Computed values

Crystal; Symmetry; System; Method; Remark; Result
silanol-terminated SiO2 (α-cristobalite, (101) face) with 4.9 single ≡Si–OH sites per nm²; -; "N atom (in a molecule with no bond to the surface; bonded to H and 2 C; donating an H bond to O) of intact adsorbed pyrrole, areal coverage of 0.61 per square nanometer"; r2SCAN ΔSCF on r2SCAN+rVV10 geometries; not checked against measurements; "core-level N 1s binding-energy shift (relative to N bonded to H and 2 C in gaseous pyrrole) -0.47 eV; initial-state part of the N 1s shift (relative to N bonded to H and 2 C in gaseous pyrrole) 0.36 eV; final-state (screening) part of the N 1s shift (relative to N bonded to H and 2 C in gaseous pyrrole) -0.83 eV"
hydroxylated (-111) face of monoclinic-phase HfO2 bearing 2.3 terminal and 2.3 bridging OH groups per square nanometer; -; "N atom (in C6H18N3Zr; bonded to 2 C and Zr, and to Hf of the surface; one of 2 alike) of reacted Zr(NMe2)4 (split into C6H18N3Zr (on Hf and O) and C2H7N (with H from the slab, with no bond to the surface)), areal coverage of 0.76 per square nanometer"; r2SCAN ΔSCF on r2SCAN+rVV10 geometries; "not checked against measurements; other products may be lower"; "N 1s XPS chemical shift referenced to nitrogen bonded to 2 C and Zr in gaseous tetrakis(dimethylamido)zirconium(IV) 0.18 eV; initial-state N 1s binding-energy shift vs. N bound to 2 C and Zr in Zr(NMe2)4(g) 1.23 eV; final-state (screening) part of the N 1s shift (relative to N bonded to 2 C and Zr in gaseous Zr(NMe2)4) -1.05 eV"
beta-Si3N4; P63/m; Al on Si's site next to O on N's site, charge 0, on the N site with 3 Si at 1.73 Å, atom: N with 2 Si at 1.69 to 1.70 Å and 1 Al at 1.81 Å, 1.8 Å from the defect; PBEsol ΔSCF on r2SCAN geometries; such values missed their lab check; "N 1s BE shift referenced to the same crystallographic site in the pristine host -0.72 eV; ΔE_B(N 1s) relative to the perfect-crystal N site average -0.63 eV"